Calculated properties

We ran phonons at Γ and the response to a field (r2SCAN) on dialuminum trisulfide [R$\bar{3}$c] and found that its static permittivity, as AMSET was given it is 14.4 and its polar phonon's effective energy is 56 meV.

We ran strained cells' levels (r2SCAN, without spin-orbit coupling) on hafnium germanate [I4$_1$/a] and found that its holes' deformation potential is 1.8 eV.